Simulation summary

We ran r²SCAN+rVV10 on monoclinic (P21/c) HfO2 with Nd on 6.25% of the cation sites and compensating vacancies on 1.56% of the O sites (clamped to the polar phase's (111) plane at +2% biaxial strain, in its own lowest orientation, one quasi-random Hf30Nd2O63 cell) and found that its average Bader charge per Nd atom is 2.19 e, its average Bader charge per Hf atom is 2.71 e and its average Bader charge per O atom is -1.36 e. When an In atom (neighbours O at 2.14, 2.19, 2.21 and 2.27 Å; H at 1.84 Å; nearest metal Ga at 3.13 Å; 1.84 Å from the defect) at an O vacancy holding one H (charge +1; as H on metal; the missing O was bonded to 2 In, 1 Ga and 1 Zn; nearest metals In at 2.1 Å, In at 2.3 Å, Ga at 2.3 Å, Zn at 3.0 Å and Zn at 3.4 Å) in amorphous multicomponent oxide with In, Ga and Zn cations in a mole ratio of 2:1:3 is calculated with r²SCAN ΔSCF (remark: not checked against measurements; a learned potential made the glass; without the cell's charged background, about 0.2 eV higher per unit of positive charge), the ΔEB(In 3d) with respect to the pristine-film In average is 0.23 eV. When gaseous WSF2⁻ (doublet, anion of: difluorosulfidotungsten) is calculated with ωB97X-D3(BJ), the vibrational zero-point energy is 0.133 eV. We ran r2SCAN meta-GGA on a Ru atom occupying a Ta lattice site (RuTa) in anosovite-type tantalum(V) nitride (on the 8f site with 6 N neighbours at a mean 2.09 Å) and found that its ruthenium Bader net charge at a total defect charge of +3 is 1.33 e, its ruthenium Bader net charge at a total defect charge of 0 is 1.71 e, its ruthenium Bader net charge at a total defect charge of -1 is 1.49 e, its ruthenium Bader net charge at a total defect charge of -2 is 1.29 e and its ruthenium Bader net charge at a total defect charge of -3 is 1.13 e. We ran RPBE on diffusion of the Ir vacancy along the coincidence interface of IrAl(110) with Ta-terminated WC-type TaN(0001) (matched at 9:16 surface cells, rotated by 5.9°, TaN strained by -0.4% and -4.2%) (remark: the same calculation in r2SCAN missed its lab check; an idealized interface) and found that its barrier height for diffusive migration along [001] is 3.27 eV, its barrier height for diffusive migration along [1-10] is 3.27 eV, its excess migration barrier over bulk for the easiest direction is -0.97 eV and its migration barrier in the easiest direction minus the bulk's, plus the segregation energy is -0.19 eV. When a C atom occupying an Al lattice site (CAl) in ScAl7N8 [Cm] (an ordered alloy, on the 2a site with 4 N neighbours at a mean 1.91 Å) is calculated with r2SCAN meta-GGA (remark: the spin is unsure), the number of unpaired electrons in the +1 charge state is 0.0, the number of unpaired electrons in the -1 charge state is 0.0, the number of unpaired electrons in the -2 charge state is 1 and the on-site magnetic moment of C in the -2 charge state, integrated over the PAW sphere is 0.36 Bohr magnetons. We ran scalar-relativistic LDA on an isolated pair of neutral Sn and I atoms (lowest electronic state found, relative to the separate atoms) (remark: not checked against measurements) and found that its V(r = 2.4 Å) is -3.240 eV. When the etch step (*Si)3Si• + CH3F(g) → (*Si)3SiF + CH3(g) (the dangling bond taking F from CH3F) on Si(111), with one H on each top Si atom (1.15 nm² cell) is calculated with HSE06-D3(BJ)//r²SCAN+rVV10 with a ωB97M-V cluster correction (remark: not checked against measurements), the adsorption energy of the pre-reaction complex (negative if exothermic) is -0.14 eV, the overall reaction energy (isolated reactants to isolated products) is -0.94 eV, the reaction energy before product desorption (relative to isolated reactants) is -1.06 eV and the E_des of the gaseous product is 0.12 eV. We ran LC-ωPBE-D3(BJ)/SMD//B3LYP-D4 with no outer waters on the aqueous equilibrium [WO3(OH)]⁻ + C6H6O2 ⇌ [WO2(C6H4O2)(OH)(H2O)]⁻ (ligand, in any protonation state: catecholate) (remark: not checked against measurements, and ωB97M-V/SMD's mean absolute error on binding constants is 8.1 log units) and found that its decadic logarithm of Keq at 25 °C is 3.9. We ran LAK with a full core hole on r²SCAN geometries on an O atom (neighbours Ga at 1.87 Å (which has 4 O), Zn at 1.99 Å (4 O), Zn at 2.07 Å (4 O), Zn at 2.15 Å (6 O)) in a-InGaZnO4 (cooling rate 270 K/ps) (defect-free, quenched sample 4, 1 eV broadening, energy scale calibrated to ZnO's measured peak) (remark: not checked against measurements; a learned potential made the glass) and found that its maximum cross-section σ_max of the 1st of 2 O K-edge absorption peaks is 1.12 Mb and its peak absorption cross section at the oxygen K edge (2nd peak out of 2) is 1.20 Mb. We ran r²SCAN+rVV10 on SiMe3(NMe2) adsorbed on bare Ir(111) (coverage 0.98 per nm², intact) and found that its net QTAIM charge of the adsorbate is 0.18 e and its ΔWF on adsorption is -1.63 eV. When the band of the O-H stretch of weakly hydrogen-bonded OH bonded to Si (one mode per cell) at the reacting site after the step O-H* + SiH2I2 → O-SiH2I* + HI on a-SiO2 surface at a coverage of 4.1 OH/nm² (1.5 nm² cell) is calculated with DFT (PBEsol) (remark: such values missed their lab check in r2SCAN+rVV10; one small patch, and a learned potential made the glass; the product may have lower forms), the harmonic vibrational wavenumber ν̃ is 3406 cm⁻¹. We ran DFT (PBEsol) on the Σ13 (320)[001] symmetric tilt grain boundary in rutile TiO2 (remark: not checked against measurements; may depend on the cell's size) and found that its GB energy is 0.974 J/m2. We ran rev-vdW-DF2//r²SCAN+rVV10 on Pt(MeCp)Me3 adsorbed on fluorinated monoclinic HfO2(001), with 7.6 bridging F per nm² (coverage 0.95 per nm², intact) (remark: not checked against measurements; one of several forms of this termination; the surface is metastable, as it has a lower form) and found that its energy of adsorption, negative when adsorption is favorable is -0.74 eV. When the oxidative attack of H2O2 in water on the Si–Si bond of Si(OH)F-Si at a (100)-type edge of the hydrogen-terminated Si10 cage model of silicon (3 further explicit waters, etchant at 1 mol/L, multistep oxidation) is calculated with ωB97M-V/C-PCM//B3LYP-D4 (remark: this method missed its lab check; the change with temperature is unreliable), the log10 of the per-bond transition state theory rate in s⁻¹ at 80 °C in 1 M etchant is -0.3. When a Be–Cl defect pair (BeGa–ClO) in β-gallium(III) oxide (charge 0, at a 4-fold site of Ga and a 3-fold site of O, Cs symmetry, local vibrational mode: the highest of 2) is calculated with PBEsol at r²SCAN's lattice (remark: its lab check passed, but had no case like this), the ω_harm is 863 cm⁻¹.